Simulation summary

r2SCAN+U run on MnRe2O6 (C2/m) finished: atomic volume = 11 A^3/atom
r2SCAN run on RhBi3 (Pnma) finished: calculated density = 10.90 g/cm³, decomposition energy (negative if stable) = 54 meV atom⁻¹, D(EF) = 0.54 per eV per atom; vs experimental value: density = 11.34 g/cm³ (powder, 293 K, annealed at 250 C, immersion in CCl4)
r2SCAN+rVV10 run on MnTiO4 (Cmmm) finished: ΔEf = -2.7 eV/atom
r2SCANh run on LiTlS2 (R-3m) finished: magnetic moment = 0.0 Bohr magnetons per atom
HSE06 run on KNaV2O6 (C2/c) finished: theoretical bandgap = 4.9 eV
HSE06 run on RaBaPbTeO6 (I-4) finished: atomic volume = 16 A^3/atom
r2SCAN+rVV10 run on grumiplucite (Bi2HgS4) finished: magnetic moment = 0.0 Bohr magnetons per atom
r2SCAN+rVV10 run on LuBi2O4I (P4/mmm) finished: G = 46 GPa, Young's modulus of elasticity = 116 GPa